| Crystal | Space group | Case | Functional | Remark | Surface energy [J/m2] |
|---|---|---|---|---|---|
| tetragonal GeNb4Ni(321) slab | I422 | spin polarisation off | r2SCAN meta-GGA | - | 2.53 |
| inverse Heusler Fe2CoSi | F-43m | (110) surface | r2SCAN meta-GGA | - | 2.31 |
| Sc4HO2 | P-42m | (100) surface | r²SCAN+rVV10 | - | 1.12 |
| β-magnesium arsenide(0001) slab | - | - | r²SCAN+rVV10 | - | 0.80 |
| rhombohedral Ba6CoIn2O18Ta3(01-12) slab | R-3m | spin polarisation off | r²SCAN+rVV10 | - | 1.54 |
| zinc blende ZnS(110) slab | - | - | r²SCAN+rVV10 | - | 0.69 |
| Mg3H4O | P-3m1 | (01-12) surface | r²SCAN+rVV10 | - | 0.77 |
| Ag3SnGe3SiP6 | Fmm2 | (010) surface | r²SCAN+rVV10 | may be polar | 1.10 |
| rhombohedral AlRe3O12 (aluminum perrhenate) | R3 | (3-1-21) slab | r2SCAN meta-GGA | perhaps lowered by a distortion | 0.38 |
| wurtzite cadmium selenide(11-20) slab | - | - | r2SCAN meta-GGA | - | 0.33 |
| monoclinic FeGe2LaO7(10-2) slab | P2_1/c | - | r²SCAN+U | - | 1.00 |
| orthorhombic Ag2S2SeSi(100) slab | Cmc2_1 | - | r²SCAN+rVV10 | - | 0.29 |
| TiNb2 | P21/m | (210) surface | r²SCAN+rVV10 | - | 2.63 |
| La4As3 | I-43d | (100) surface | r²SCAN+rVV10 | - | 1.13 |
| cubic Bi2CCa6(111) slab | Fm-3m | - | r2SCAN meta-GGA | - | 0.68 |
| orthorhombic NW7(100) slab | Amm2 | - | r2SCAN meta-GGA | - | 1.84 |
| monoclinic Gd2GeO5(20-1) slab | P2_1/c | - | r2SCAN meta-GGA | perhaps lowered by a distortion | 0.85 |
| Ca2LaTaO6 | P-1 | (01-1) surface | r2SCAN meta-GGA | - | 1.19 |
| orthorhombic ordered OsGa2.5Al0.5(110) slab | Cmm2 | - | r2SCAN meta-GGA | - | 1.69 |
| rhombohedral ordered ZnIn0.75Al0.25PTe(10-14) slab | R3m | a different cut | r2SCAN meta-GGA | - | 0.52 |
| orthorhombic Sc2O3 (scandium oxide) | Amm2 | (100) slab | r2SCAN meta-GGA | may be polar | 1.34 |
| rhombohedral Al6BrFNa4O24Si6Tl4(02-21) slab | R3 | - | r2SCAN meta-GGA | - | 1.08 |
| tetragonal HMo3V2(114) slab | I-4m2 | - | DFT (PBEsol) | - | 3.03 |
| cubic BF6P(210) slab | P2_13 | a different cut | r²SCAN+rVV10 | - | 0.07 |
| hexagonal B4HgNbTi2(0001) slab | P-6m2 | - | DFT (PBEsol) | - | 1.75 |
| Sc2Nb2AlC3 | P63/mmc | (10-10) surface | DFT (PBEsol) | - | 1.69 |
| cubic HfIr4Sn4Ta3(100) slab | P-43m | - | r2SCAN meta-GGA | - | 2.15 |
| YTiTaO6 | P312 | (11-22) surface | r2SCAN meta-GGA | - | 1.09 |
| orthorhombic O8Sc4Ti(011) slab | Amm2 | - | r2SCAN meta-GGA | - | 0.90 |
| MgNb2Si2 | P4/mbm | (310) surface | r2SCAN meta-GGA | - | 1.90 |
| rhombohedral ordered Nb3Sn0.25Ge0.75(02-21) slab | R-3c | - | r2SCAN meta-GGA | - | 2.13 |
| Bi2VTe4 | R-3m | (0001) surface | r²SCAN+rVV10 | - | 0.15 |